Calculated properties

[r2SCAN+rVV10] YMg2Sb2 (yttrium magnesium antimonide) [P-3m1], 121Sb Mössbauer spectrum: chemical isomer shift of antimony with respect to InSb = 1.78 mm/s, quadrupole coupling eQV_zz at the Sb site = 0.38 mm/s, Sb-site Vzz = -0.87 ×10²¹ V/m², (Vxx − Vyy)/Vzz at the Sb site = 0.00
[r2SCAN+rVV10] AuSb2H4F16 [P-1], 121Sb Mössbauer spectrum: chemical isomer shift of antimony with respect to InSb = 9.81 mm/s, quadrupole coupling eQV_zz at the Sb site = 2.91 mm/s, Sb-site Vzz = -6.64 ×10²¹ V/m², (Vxx − Vyy)/Vzz at the Sb site = 0.71
[r²SCAN] La2MgCSb [P4/mmm], 121Sb Mössbauer spectrum: chemical isomer shift of antimony with respect to InSb = 1.14 mm/s, quadrupole coupling eQV_zz at the Sb site = 5.56 mm/s, Sb-site Vzz = -12.7 ×10²¹ V/m², (Vxx − Vyy)/Vzz at the Sb site = 0.00
[r²SCAN] Sr2AlSbO6 [Fm-3m], 121Sb Mössbauer spectrum: chemical isomer shift of antimony with respect to InSb = 9.21 mm/s, quadrupole coupling eQV_zz at the Sb site = 0.00 mm/s
[r2SCAN+rVV10] Ag3SbTe4 [Pmn21], 121Sb Mössbauer spectrum: chemical isomer shift of antimony with respect to InSb = -0.75 mm/s, quadrupole coupling eQV_zz at the Sb site = -0.48 mm/s, Sb-site Vzz = 1.10 ×10²¹ V/m², (Vxx − Vyy)/Vzz at the Sb site = 0.59
[r²SCAN] RuSrSbO6 [P312], 121Sb Mössbauer spectrum: chemical isomer shift of antimony with respect to InSb = 7.20 mm/s, quadrupole coupling eQV_zz at the Sb site = -1.93 mm/s, Sb-site Vzz = 4.40 ×10²¹ V/m², (Vxx − Vyy)/Vzz at the Sb site = 0.07
[r²SCAN] HfGaSbO6 [P42nm], 121Sb Mössbauer spectrum: chemical isomer shift of antimony with respect to InSb = 8.40 mm/s, quadrupole coupling eQV_zz at the Sb site = 1.79 mm/s, Sb-site Vzz = -4.08 ×10²¹ V/m², (Vxx − Vyy)/Vzz at the Sb site = 0.24
[r2SCAN+rVV10] C10H14Cl6S2Sb2 [P21/c], 121Sb Mössbauer spectrum: chemical isomer shift of antimony with respect to InSb = -7.06 mm/s, quadrupole coupling eQV_zz at the Sb site = 8.04 mm/s, Sb-site Vzz = -18.3 ×10²¹ V/m², (Vxx − Vyy)/Vzz at the Sb site = 0.49